Simulation summary

Calculations on a Ti_Si center in rhodium monosilicide (RhSi) in Pnma, No. 62 with RPBE on r2SCAN geometries (remark: not checked against measurements) yield a dissolution energy of Ti with elemental bulk Ti and Si as reference states of 0.98 eV.
With PBEsol on r2SCAN geometries, we obtain for an Ag_Al center in purple gold (AuAl2) in Fm-3m, No. 225 (chemical potentials bounded by the elemental phases or spontaneous vacancy formation, competing compounds not considered) (remark: not checked against measurements) a solution energy of Ag under Au-rich conditions, relative to bulk Ag of 0.29 eV and a solution energy of Ag under Al-rich conditions, relative to bulk Ag of 0.97 eV.
Calculations on interstitially incorporated V in amorphous Ru46W28N26 (largest interstitial voids as initial sites, relaxed, arithmetic mean over sites) with RPBE on r2SCAN geometries (remark: not checked against measurements; a learned potential made the glass; the glass settled further at some sites) yield a heat of solution relative to bulk V of -0.64 eV.
Calculations on an Y_Cu center in copper dialuminide (CuAl2) in I4/mcm, No. 140 with PBEsol on r2SCAN geometries (remark: not checked against measurements) yield a dissolution energy of Y with elemental bulk Y and Cu as reference states of 2.41 eV.
Calculations on a Cl_i center in ditantalum carbide (Ta2C) in P-3m1, No. 164 (lowest-energy site, Cl referenced to gas-phase Cl2) with r2SCAN+rVV10 on rescaled r2SCAN geometries (remark: not checked against measurements; the lowest interstitial has a host atom off its site, which may take a high barrier to reach; in the undisturbed crystal it would dissolve less, bind to vacancies more strongly and perhaps move faster) yield an E_sol (no ZPE) of 4.49 eV and a dissolution energy with r2SCAN zero-point correction of 4.54 eV.
Calculations on an In_Hf center in hafnium mononitride (HfN) in Fm-3m, No. 225 (chemical potentials bounded by the elemental phases or spontaneous vacancy formation, competing compounds not considered) with optB86b-vdW on r2SCAN geometries (remark: not checked against measurements) yield a solution energy of In under Hf-rich conditions, relative to bulk In of 5.00 eV and a solution energy of In under N-rich conditions, relative to bulk In of 3.34 eV.
Calculations on a Cr_Si center in dinickel silicide (Ni2Si) in Pnma, No. 62 with r2SCAN (remark: not checked against measurements) yield a dissolution energy of Cr with elemental bulk Cr and Si as reference states of 2.02 eV.
Calculations on a Be_Nb center in niobium mononitride (NbN) in P-6m2, No. 187 (chemical potentials bounded by the elemental phases or spontaneous vacancy formation, competing compounds not considered) with optB86b-vdW on r2SCAN geometries (remark: not checked against measurements) yield a solution energy of Be under Nb-rich conditions, relative to bulk Be of 3.41 eV and a solution energy of Be under N-rich conditions, relative to bulk Be of 0.74 eV.
Calculations on a Ga_Mo center in trimolybdenum silicide (Mo3Si) in Pm-3n, No. 223 with PBEsol on r2SCAN geometries (remark: not checked against measurements) yield a dissolution energy of Ga with elemental bulk Ga and Mo as reference states of 1.73 eV.
With PBEsol on r2SCAN geometries, we obtain for Os on B's site in NbB2 in P6/mmm (remark: not checked against measurements) a dissolution energy of Os with elemental bulk Os and B as reference states of 3.91 eV.
With r2SCAN, we obtain for He bound to the Al vacancy in Mo3Al in Pm-3n, No. 223 (He adjacent to 12 Mo, incl. Al vacancy formation, μ_He from He(g), μ_Al from pure Al) (remark: not checked against measurements) an E_sol (no ZPE) of 6.20 eV and a zero-point-corrected energy of solution ΔE_sol of 6.26 eV.
With r2SCAN, we obtain for a Ga_Ta center in tantalum disilicide (TaSi2) in P6222, No. 180 (remark: not checked against measurements) a dissolution energy of Ga with elemental bulk Ga and Ta as reference states of 4.48 eV.
Calculations on interstitially incorporated Li in amorphous W4N (largest interstitial voids as initial sites, relaxed, arithmetic mean over sites) with PBEsol on r2SCAN geometries (remark: not checked against measurements; a learned potential made the glass) yield a heat of solution relative to bulk Li of 0.12 eV.
Calculations on interstitially incorporated Sb in amorphous Ru72B28 (largest interstitial voids as initial sites, relaxed, arithmetic mean over sites) with RPBE on r2SCAN geometries (remark: not checked against measurements; a learned potential made the glass) yield a heat of solution relative to bulk Sb of 1.21 eV.
With r2SCAN+rVV10 on rescaled r2SCAN geometries, we obtain for S trapped at a vacancy of Ti in TiSi2 in Cmcm (S next to 8 Si, including the vacancy's formation, S taken from S2 gas, removed Ti referred to the pure element) (remark: not checked against measurements) an E_sol (no ZPE) of 4.03 eV and a dissolution energy with r2SCAN zero-point correction of 4.05 eV.
Calculations on Cl bound to the Nb vacancy in Nb4N3 in I4/mmm, No. 139 (energetically most favorable Nb site, Cl adjacent to 5 Nb and 8 N, including the cost of creating the vacancy, HCl as Cl source with H2 as by-product, elemental Nb reference) with r2SCAN (remark: not checked against measurements) yield an E_sol (no ZPE) of 2.35 eV and a zero-point-corrected energy of solution ΔE_sol of 2.35 eV.
Calculations on In on Si's site in IrSi in Pnma with r2SCAN (remark: not checked against measurements) yield a dissolution energy of In with elemental bulk In and Si as reference states of 1.89 eV.
With PBEsol on r2SCAN geometries, we obtain for an Y_Al center in OsAl in Pm-3m, No. 221 (chemical potentials bounded by the elemental phases or spontaneous vacancy formation, competing compounds not considered) (remark: not checked against measurements) a solution energy of Y under Os-rich conditions, relative to bulk Y of 1.24 eV and a solution energy of Y under Al-rich conditions, relative to bulk Y of 1.95 eV.
Calculations on Cd on N's site in TaN in P-62m (rich limits set by the pure elements or spontaneous vacancies, ignoring other compounds) with RPBE on r2SCAN geometries (remark: not checked against measurements; may not be converged with the cell's size) yield a solution energy of Cd under Ta-rich conditions, relative to bulk Cd of 8.85 eV and a solution energy of Cd under N-rich conditions, relative to bulk Cd of 10.82 eV.
With optB86b-vdW on r2SCAN geometries, we obtain for a Bi_Hf center in hafnium diboride (HfB2) in P6/mmm, No. 191 (chemical potentials bounded by the elemental phases or spontaneous vacancy formation, competing compounds not considered) (remark: not checked against measurements; may not be converged with the cell's size) a solution energy of Bi under Hf-rich conditions, relative to bulk Bi of 8.66 eV and a solution energy of Bi under B-rich conditions, relative to bulk Bi of 5.54 eV.
With r2SCAN+rVV10 on r2SCAN geometries, we obtain for interstitially incorporated Ir in amorphous ZrO2 (charge state q = 0, lowest-energy site per supercell, averaged over supercells) (remark: not checked against measurements; a learned potential made the glass) a heat of solution relative to bulk Ir of 3.23 eV and a solution energy relative to a free iridium atom of -4.35 eV.
Calculations on N bound to the Mo vacancy in molybdenum hemicarbide (Mo2C) in Pbcn, No. 60 (N with 5 Mo in its coordination shell, host C pushed out of the lattice sites, energy to create the vacancy included, N supplied by N2 gas, Mo removed to a pure Mo reservoir) with r2SCAN+rVV10 on rescaled r2SCAN geometries (remark: not checked against measurements) yield an E_sol (no ZPE) of 2.14 eV and a dissolution energy with r2SCAN zero-point correction of 2.16 eV.
With PBEsol on r2SCAN geometries, we obtain for interstitial Be in WN in Pm-3m (remark: not checked against measurements) a dissolution energy of Be, referenced to bulk Be of -1.00 eV.
With r2SCAN, we obtain for a Pt_C center in titanium silicocarbide (Ti3SiC2) in P63/mmc, No. 194 (remark: not checked against measurements) a defect formation energy of dissolved Pt, carbon chemical potential from diamond, Pt from its bulk of 4.47 eV.
With optB86b-vdW on r2SCAN geometries, we obtain for Si-site vanadium in nickel monosilicide (NiSi) in Pnma, No. 62 (chemical potentials bounded by the elemental phases or spontaneous vacancy formation, competing compounds not considered) (remark: not checked against measurements) a solution energy of V under Ni-rich conditions, relative to bulk V of 0.75 eV and a solution energy of V under Si-rich conditions, relative to bulk V of 1.73 eV.
With rev-vdW-DF2 on r2SCAN+rVV10 geometries, we obtain for one Xe atom in a-TiSi2O6 (deepest energy well in a single cell, centered 3.24 Å from the closest atom of the undisturbed matrix, with a closest contact of 3.39 Å between Xe and O) (remark: not checked against measurements; a learned potential made the glass; bonds of the glass change) an insertion energy (from the gas phase, negative when bound) of -0.28 eV.
With optB86b-vdW on r2SCAN geometries, we obtain for a Be_N center in zirconium mononitride (ZrN) in Fm-3m, No. 225 (chemical potentials bounded by the elemental phases or spontaneous vacancy formation, competing compounds not considered) (remark: not checked against measurements) a solution energy of Be under Zr-rich conditions, relative to bulk Be of 1.46 eV and a solution energy of Be under N-rich conditions, relative to bulk Be of 4.28 eV.
With RPBE on r2SCAN geometries, we obtain for a Ca_Al center in platinum dialuminide (PtAl2) in Fm-3m, No. 225 (remark: not checked against measurements) a dissolution energy of Ca with elemental bulk Ca and Al as reference states of 1.14 eV.
With r2SCAN+rVV10 on rescaled r2SCAN geometries, we obtain for O trapped at a vacancy of Si in ZrSi2 in Cmcm (the lowest of the inequivalent Si sites, O next to 1 Si and 2 Zr, including the vacancy's formation, O taken from H2O with release of H2, removed Si referred to the pure element) (remark: not checked against measurements) an E_sol (no ZPE) of 0.77 eV and a dissolution energy with r2SCAN zero-point correction of 0.54 eV.
With RPBE on r2SCAN geometries, we obtain for Si on W's site in W2N in I41/amd (remark: not checked against measurements; the host's order may not be its lowest) a dissolution energy of Si with elemental bulk Si and W as reference states of 0.10 eV.
Calculations on a Cd_Ru center in RuTi in Pm-3m, No. 221 (chemical potentials bounded by the elemental phases or spontaneous vacancy formation, competing compounds not considered) with optB86b-vdW on r2SCAN geometries (remark: not checked against measurements) yield a solution energy of Cd under Ru-rich conditions, relative to bulk Cd of 2.49 eV and a solution energy of Cd under Ti-rich conditions, relative to bulk Cd of 0.96 eV.
With RPBE on r2SCAN geometries, we obtain for interstitially incorporated Hf in amorphous Ti42Si8N50 (largest interstitial voids as initial sites, relaxed, arithmetic mean over sites) (remark: not checked against measurements; a learned potential made the glass; the glass settled further at some sites) a heat of solution relative to bulk Hf of -1.09 eV.